Compound & Space group & Theory & Result \\
\hline
6H-CaAlSi & - & r2SCAN & unscreened Drude ħω_p 3.60 eV; minimum unscreened plasma energy over polarizations 2.25 eV; ħω of the lowest plasmon 13.84 eV; solar absorptance of an opaque sample 56 %; visible light transmittance of a 10 nm film 41 %; spectral extent of optical hyperbolicity 0.00 eV \\
NaIn$_2$PaBr$_8$ & P2/m & r2SCAN+rVV10 & valence-band separation E$_{v1}$ − E$_{v2}$ 0.38 eV \\
La2Pd3ZnSi4 & P-4m2 & r2SCAN & absorptive part of the interband relative permittivity at 3 eV 11; absorptive part of the interband relative permittivity at 5 eV 7.3 \\
Dy$_2$MgGe$_2$ & P4/mbm & r2SCAN & volume-normalized absorption cross section of a small nanosphere in water (400–700 nm) 11 μm²/μm³; volume-normalized absorption cross section of a small nanosphere in water (700–1350 nm) 4.9 μm²/μm³ \\
MgP$_4$ (magnesium tetraphosphide) & P2$_1$/c & r2SCAN & compression modulus 64 GPa \\
La$_2$Co$_4$InGe$_3$ & P$\bar{4}$m2 & r2SCAN & nearest-neighbour bond length d(Co–Ge) 2.44 Å; nearest-neighbour bond length d(Co–In) 2.59 Å; nearest-neighbour bond length d(La–Ge) 3.20 Å \\
Y$_8$SnGe$_3$Te$_4$ & R$\bar{3}$m & r2SCAN+rVV10 & intensity reflection coefficient at 450 nm 34 %; intensity reflection coefficient at 550 nm 36 %; intensity reflection coefficient at 633 nm 39 %; intensity reflection coefficient at 650 nm 39 % \\
Na$_3$DyCl$_6$ & P2$_1$/c & r2SCAN+rVV10 & rigidity modulus 12.0 GPa; E 31.0 GPa; ν 0.29; calculated density 3.04 g/cc; bulk modulus −V(∂P/∂V) 24.6 GPa; universal anisotropy factor A$_U$ 0.44 \\
Cs$_5$P$_5$Se$_{12}$ & P$\bar{4}$ & r2SCAN+rVV10 & CBM effective mass 0.92 m0 \\
BaMg$_2$Bi$_2$ & P$\bar{3}$m1 & GW (G0W0 from r2SCAN) & calculated band gap 1.42 eV \\
AgZnInSe$_3$ & Cm & r2SCAN+rVV10 & CBM effective mass 0.09 m0 \\
CaBe2N2 & I4/mcm & r2SCAN & rigidity modulus 69.8 GPa; E 176 GPa; ν 0.26; calculated density 2.73 g/cc; bulk modulus −V(∂P/∂V) 99.3 GPa; universal anisotropy factor A$_U$ 3.5 \\
RbPt3AlO8 & Cm & r2SCAN shifted to the HSE06 gap & photon energy at which the direct absorption coefficient reaches 1 μm⁻¹ 3.00 eV; calculated absorption onset relative to the band gap 0.13 eV; photon energy at which the direct absorption coefficient reaches 10 μm⁻¹ 3.44 eV; direct absorption coefficient at 589 nm 0.00 per μm; ideal PCE at 0.5 μm absorber thickness (direct transitions only) 4.3 % \\
CaLaPd$_8$B$_2$ & P6/mmm & r2SCAN & V$_{zz}$(Ca) 3.20 ×10²¹ V/m²; η$_Q$(Ca) 0.00; Ca NQCC (absolute value) 3.16 MHz; highest Ca NQR frequency 0.676 MHz; V$_{zz}$(La) 16.6 ×10²¹ V/m²; η$_Q$(La) 0.00 \\
C$_2$H$_9$N$_5$O$_7$ & P$\bar{1}$ & r2SCAN+rVV10 & stiffness coefficient c$_{24}$ -4.0 GPa; stiffness coefficient c$_{25}$ -2.8 GPa; stiffness coefficient c$_{26}$ 9.2 GPa; stiffness coefficient c$_{34}$ 5.4 GPa; stiffness coefficient c$_{35}$ -0.1 GPa; stiffness coefficient c$_{36}$ 3.6 GPa \\
FeNbN & P4/nmm & r2SCAN & average Bader volume per Fe atom 12.0 Å3; average Bader volume per Nb atom 11.3 Å3; average Bader volume per N atom 10.0 Å3 \\
Nd$_5$CuBi$_3$ & P6$_3$/mcm & r2SCAN+rVV10 & magnitude of the Nd spin magnetic moment with spin-orbit coupling, excluding 4f moments 0.16 μ_B; total spin moment without the 4f contribution (with SOC) 1.92 μB per formula unit \\
BaSr3Zr4O12 & Pm & r2SCAN shifted to the HSE06 gap & n$_∞$ 2.00; electronic contribution to the dielectric constant 3.99; index of refraction at 589 nm 2.04; optical anisotropy Δn in the long-wavelength limit 0.012; Δn at 589 nm 0.012; Abbe number V$_d$ 37 \\
CoCmO$_3$ & R$\bar{3}$c & r2SCAN+U & calculated density 10.92 g/cc; M$_{tot}$ 0.00 μB per formula unit; DFT+SOC formation energy -2.390 eV atom⁻¹ \\
CH3O3PSn & P21/c & r2SCAN+rVV10 & pressure derivative of the band gap -82.1 meV/GPa; calculated band gap volume deformation potential 1.36 eV; calculated volume deformation potential of the minimum direct band gap 1.36 eV; bulk modulus −V(∂P/∂V) 16.6 GPa \\
SrMg2Au4 & I4/mmm & r2SCAN & average Bader volume per Sr atom 17.3 Å3; average Bader volume per Mg atom 6.3 Å3; average Bader volume per Au atom 28.4 Å3 \\
BiPaV$_2$O$_8$ & I$\bar{4}$m2 & r2SCAN & bare plasma frequency ω$_{pl}$ 0.34 eV; rms band velocity at the Fermi level 0.93 ×10⁵ m/s; λ × ρ$_0$ 435 ×10⁻¹⁶ Ω m²; smallest intraband plasma frequency 0.33 eV; maximum plasma frequency 0.34 eV; product of resistivity and electron mean free path along the most favourable axis 434 ×10⁻¹⁶ Ω m² \\
LiPaSb$_2$S$_6$ & R3 & r2SCAN+rVV10 & average Bader volume per Li atom 3.8 Å3; average Bader volume per Pa atom 18.9 Å3; average Bader volume per Sb atom 22.4 Å3; average Bader volume per S atom 30.7 Å3 \\
Mg$_2$WPt$_9$ & P4/mmm & r2SCAN & lightness in the CIE L*a*b* color space 85; a* value 2; CIELAB b* 3; chroma (C*$_{ab}$) 4 \\